{"formula": "amorphous InGaZnO4", "case": "O atom (bonded to 2 In and 1 Zn; 2.50 Å from the defect) at interstitial H (charge +1; as a hydroxyl; nearest metals Zn at 2.5 Å, Ga at 2.5 Å, In at 2.6 Å, In at 3.4 Å and In at 3.4 Å)", "xc": "r2SCAN", "remark": "such values missed their lab check; a learned potential made the glass", "¹⁷O quadrupole coupling constant (C_Q) [MHz]": 3.74, "quadrupolar asymmetry parameter η_Q": 0.80}
{"formula": "a-In–Ga–Zn–O with cation ratio In:Ga:Zn = 10:1:1", "case": "O atom (bonded to 2 In and 1 Ga at 1.81 to 2.16 Å), quenched sample no. 4, free of defects", "xc": "HSE06 on r2SCAN geometries", "remark": "such values missed their lab check; a learned potential made the glass", "¹⁷O quadrupole coupling constant (C_Q) [MHz]": 4.32}
{"formula": "amorphous In2O3", "case": "O atom (bonded to 4 In at 2.15 to 2.35 Å) (the lower in coupling of 2 such), quenched sample no. 1, free of defects", "xc": "LAK on r2SCAN geometries", "remark": "such values missed their lab check; a learned potential made the glass", "¹⁷O quadrupole coupling constant (C_Q) [MHz]": 2.01}
{"formula": "a-In-Ga-O (cation ratio In:Ga = 1:1)", "case": "O atom (neighbours Ga at 1.84 Å (which has 4 O), Ga at 1.88 Å (4 O), In at 2.08 Å (5 O); 3.06 Å from the defect) at interstitial H (charge -1; as H on metal; nearest metals In at 1.7 Å, In at 2.0 Å, Ga at 3.2 Å, Ga at 3.5 Å and In at 3.5 Å)", "xc": "r2SCAN", "remark": "such values missed their lab check; a learned potential made the glass; usually not the lowest form at this charge; includes a lasting rearrangement of the glass", "¹⁷O quadrupole coupling constant (C_Q) [MHz]": 5.82, "quadrupolar asymmetry parameter η_Q": 0.26}
{"formula": "amorphous In-Ga-Zn oxide (In:Ga:Zn = 1:1:4)", "case": "O atom (bonded to 1 In, 1 Ga and 2 Zn; to 1 Ga and 2 Zn without the defect; 2.56 Å from the defect) at an O vacancy (charge +2; the missing O was bonded to 1 In, 1 Ga and 1 Zn; nearest metals Ga at 1.9 Å, In at 2.1 Å, Zn at 2.3 Å, Zn at 3.2 Å and Zn at 3.3 Å)", "xc": "HSE06 on r2SCAN geometries", "remark": "such values missed their lab check; a learned potential made the glass; includes a lasting rearrangement of the glass", "¹⁷O quadrupole coupling constant (C_Q) [MHz]": 3.91}
{"formula": "amorphous In-Ga-Zn oxide (In:Ga:Zn = 2:1:1)", "case": "O atom (bonded to 3 In; to 4 In without the defect; 3.59 Å from the defect) at an O vacancy (charge +2; the missing O was bonded to 1 In and 2 Ga; nearest metals Ga at 2.3 Å, In at 2.5 Å, Ga at 2.6 Å, In at 3.1 Å and In at 3.6 Å)", "xc": "r2SCAN", "remark": "such values missed their lab check; a learned potential made the glass", "¹⁷O quadrupole coupling constant (C_Q) [MHz]": 5.01, "quadrupolar asymmetry parameter η_Q": 0.19}
{"formula": "amorphous Ga-Zn oxide (Ga:Zn = 5:1)", "case": "O atom (bonded to 4 Ga; 3.27 Å from the defect) at an O vacancy (charge +2; the missing O was bonded to 2 Ga and 1 Zn; nearest metals Ga at 2.0 Å, Zn at 2.4 Å, Ga at 2.9 Å, Ga at 3.0 Å and Ga at 3.1 Å)", "xc": "HSE06 on r2SCAN geometries", "remark": "such values missed their lab check; a learned potential made the glass; includes a lasting rearrangement of the glass", "¹⁷O quadrupole coupling constant (C_Q) [MHz]": 3.07}
{"formula": "a-Ga-Zn-O (cation ratio Ga:Zn = 1:1)", "case": "O atom (bonded to 2 Ga and 1 Zn at 1.85 to 2.10 Å), quenched sample no. 2, free of defects", "xc": "HSE06 on r2SCAN geometries", "remark": "such values missed their lab check; a learned potential made the glass", "¹⁷O quadrupole coupling constant (C_Q) [MHz]": 5.55}
{"formula": "amorphous In-Ga-Zn oxide (In:Ga:Zn = 4:2:3)", "case": "O atom (bonded to 2 Ga and 1 Zn at 1.83 to 1.96 Å), defect-free, quenched sample 2", "xc": "HSE06 on r2SCAN geometries", "remark": "such values missed their lab check; a learned potential made the glass", "¹⁷O quadrupole coupling constant (C_Q) [MHz]": 5.85}
{"formula": "a-In-Ga-O (cation ratio In:Ga = 3:1)", "case": "O atom (bonded to 4 In; 3.51 Å from the defect) at an O vacancy (charge +2; the missing O was bonded to 3 In; nearest metals In at 2.2 Å, In at 2.3 Å, In at 2.3 Å, In at 3.6 Å and In at 3.6 Å)", "xc": "LAK on r2SCAN geometries", "remark": "such values missed their lab check; a learned potential made the glass", "¹⁷O quadrupole coupling constant (C_Q) [MHz]": 1.47}
{"formula": "a-In–Ga–Zn–O with cation ratio In:Ga:Zn = 5:1:3", "case": "O atom (bonded to 4 In; 3.91 Å from the defect) at an O vacancy holding one H (charge +1; as H on metal; the missing O was bonded to 3 In and 1 Ga; nearest metals Ga at 1.8 Å, In at 2.2 Å, In at 2.3 Å, In at 2.3 Å and In at 3.4 Å)", "xc": "HSE06 on r2SCAN geometries", "remark": "such values missed their lab check; a learned potential made the glass", "¹⁷O quadrupole coupling constant (C_Q) [MHz]": 2.70}
{"formula": "a-In–Ga–Zn–O with cation ratio In:Ga:Zn = 4:1:1", "case": "O atom (bonded to 4 In; 2.97 Å from the defect) at an O vacancy (charge 0; the missing O was bonded to 3 In and 1 Zn; nearest metals Zn at 1.9 Å, In at 2.0 Å, In at 2.1 Å, In at 2.3 Å and In at 3.7 Å)", "xc": "r2SCAN", "remark": "such values missed their lab check; a learned potential made the glass; it may ionize in a larger cell", "¹⁷O quadrupole coupling constant (C_Q) [MHz]": 1.98, "quadrupolar asymmetry parameter η_Q": 0.54}
{"formula": "a-In–Ga–Zn–O with cation ratio In:Ga:Zn = 3:1:2", "case": "O atom (bonded to 1 In, 1 Ga and 1 Zn at 1.83 to 2.12 Å), quenched sample no. 4, free of defects", "xc": "HSE06 on r2SCAN geometries", "remark": "such values missed their lab check; a learned potential made the glass", "¹⁷O quadrupole coupling constant (C_Q) [MHz]": 5.09}
{"formula": "amorphous In-Zn oxide (In:Zn = 2:1)", "case": "O atom (bonded to 3 In and 1 Zn at 2.00 to 2.28 Å), defect-free, quenched sample 1", "xc": "r2SCAN", "remark": "such values missed their lab check; a learned potential made the glass", "¹⁷O quadrupole coupling constant (C_Q) [MHz]": 1.53, "quadrupolar asymmetry parameter η_Q": 0.82}
{"formula": "a-In–Ga–Zn–O with cation ratio In:Ga:Zn = 2:2:1", "case": "O atom (bonded to 3 In and 1 Ga at 2.02 to 2.20 Å), quenched sample no. 5, free of defects", "xc": "r2SCAN", "remark": "such values missed their lab check; a learned potential made the glass", "¹⁷O quadrupole coupling constant (C_Q) [MHz]": -2.50, "quadrupolar asymmetry parameter η_Q": 0.75}
{"formula": "a-In–Ga–Zn–O with cation ratio In:Ga:Zn = 3:1:1", "case": "O atom (bonded to 1 In, 1 Ga and 1 Zn; 2.82 Å from the defect) at an O vacancy holding one H (charge +1; as H on metal; the missing O was bonded to 1 In and 3 Zn; nearest metals In at 2.0 Å, Zn at 2.1 Å, Zn at 2.2 Å, Zn at 2.7 Å and Zn at 3.2 Å)", "xc": "HSE06 on r2SCAN geometries", "remark": "such values missed their lab check; a learned potential made the glass", "¹⁷O quadrupole coupling constant (C_Q) [MHz]": 4.38}